First-principles data

LAK on r²SCAN geometries predicts that a Zn atom (bonded to 4 O; 3.45 Å from the defect) at interstitial H (charge -1; as a hydroxyl; nearest metals Zn at 2.5 Å, Ga at 2.5 Å, In at 2.6 Å, In at 2.7 Å and Zn at 3.0 Å) in amorphous InGaZnO4 of low density (5.24 g/cm³) (remark: such values missed their lab check; a learned potential made the glass; metals trap two of the electrons, and in HSE06 such forms are almost never as stable as charge +1; includes a lasting rearrangement of the glass) has a quadrupole coupling C_Q of ⁶⁷Zn of 10.4 MHz.

DFT-r2SCAN predicts that a Zn atom (bonded to 4 O at 1.97 to 2.08 Å) in amorphous In-Zn mixed oxide with a molar In-to-Zn ratio of 1:3 (defect-free, quenched sample 2) (remark: such values missed their lab check; a learned potential made the glass) has a quadrupole coupling C_Q of ⁶⁷Zn of 13.7 MHz and a field-gradient asymmetry η of 0.82.

HSE06 on r²SCAN geometries predicts that a Zn atom (bonded to 4 O; 2.46 Å from the defect) at interstitial H (charge +1; as a hydroxyl; nearest metals Zn at 2.5 Å, Zn at 2.5 Å, In at 2.7 Å, Zn at 2.7 Å and In at 3.0 Å) in amorphous indium gallium zinc oxide with an atomic ratio of In:Ga:Zn = 2:1:3 (remark: such values missed their lab check; a learned potential made the glass) has a quadrupole coupling C_Q of ⁶⁷Zn of 15.4 MHz.

LAK on r²SCAN geometries predicts that a Zn atom (bonded to 5 O; to 4 O without the defect; 2.95 Å from the defect) at an O vacancy holding one H (charge +1; as H on metal; the missing O was bonded to 2 In and 2 Zn; nearest metals Zn at 2.0 Å, In at 2.3 Å, Zn at 2.4 Å, In at 2.5 Å and Zn at 2.9 Å) in amorphous indium gallium zinc oxide with an atomic ratio of In:Ga:Zn = 5:1:6 (remark: such values missed their lab check; a learned potential made the glass) has a quadrupole coupling C_Q of ⁶⁷Zn of 15.6 MHz.

HSE06 on r²SCAN geometries gives a Zn atom (bonded to 4 O; 3.91 Å from the defect) at an O vacancy (charge +2; the missing O was bonded to 1 In and 3 Zn; nearest metals Zn at 2.0 Å, Zn at 2.3 Å, In at 2.4 Å, Zn at 2.6 Å and Zn at 3.3 Å) in amorphous indium gallium zinc oxide with an atomic ratio of In:Ga:Zn = 1:1:4 (remark: such values missed their lab check; a learned potential made the glass; the sign means little, as η is near 1) a quadrupole coupling C_Q of ⁶⁷Zn of 18.6 MHz.

LAK on r²SCAN geometries predicts that a Zn atom (bonded to 5 O; 3.44 Å from the defect) at interstitial H (charge -1; as H on metal; nearest metals Zn at 1.7 Å, Zn at 1.9 Å, In at 2.5 Å, Zn at 2.6 Å and Zn at 2.7 Å) in amorphous In-Zn mixed oxide with a molar In-to-Zn ratio of 1:5 (remark: such values missed their lab check; a learned potential made the glass; usually not the lowest form at this charge) has a quadrupole coupling C_Q of ⁶⁷Zn of 20.5 MHz.

r²SCAN with semicore states predicts that a Zn atom (bonded to 4 O at 1.89 to 2.11 Å) in amorphous In-Ga-Zn oxide (In:Ga:Zn = 4:2:3) (defect-free, quenched sample 3) (remark: such values missed their lab check; a learned potential made the glass; the sign means little, as η is near 1) has a quadrupole coupling C_Q of ⁶⁷Zn of -26.1 MHz.

HSE06 on r²SCAN geometries gives a Zn atom (bonded to 4 O; 3.44 Å from the defect) at interstitial H (charge -1; as H on metal; nearest metals Zn at 1.7 Å, In at 1.9 Å, Zn at 3.2 Å, Ga at 3.3 Å and Ga at 3.3 Å) in amorphous indium gallium zinc oxide with an atomic ratio of In:Ga:Zn = 1:1:2 (remark: such values missed their lab check; a learned potential made the glass; usually not the lowest form at this charge) a quadrupole coupling C_Q of ⁶⁷Zn of 44.3 MHz.

LAK on r²SCAN geometries predicts that a Zn atom (bonded to 4 O; 3.54 Å from the defect) at an O vacancy holding one H (charge +1; as H on metal; the missing O was bonded to 1 In, 1 Ga and 1 Zn; nearest metals Ga at 2.0 Å, Zn at 2.3 Å, In at 2.7 Å, Zn at 3.3 Å and Zn at 3.5 Å) in amorphous indium gallium zinc oxide with an atomic ratio of In:Ga:Zn = 1:3:6 (remark: such values missed their lab check; a learned potential made the glass; includes a lasting rearrangement of the glass) has a quadrupole coupling C_Q of ⁶⁷Zn of 22.6 MHz.

DFT-r2SCAN predicts that a Zn atom (bonded to 4 O and 1 H; to 4 O without the defect; 1.75 Å from the defect) at interstitial H (charge -1; as H on metal; nearest metals Zn at 1.6 Å, Zn at 1.7 Å, Ga at 2.8 Å, Zn at 3.3 Å and Ga at 3.3 Å) in amorphous indium gallium zinc oxide with an atomic ratio of In:Ga:Zn = 2:1:2 (remark: such values missed their lab check; a learned potential made the glass; usually not the lowest form at this charge) has a quadrupole coupling C_Q of ⁶⁷Zn of 21.3 MHz and a field-gradient asymmetry η of 0.27.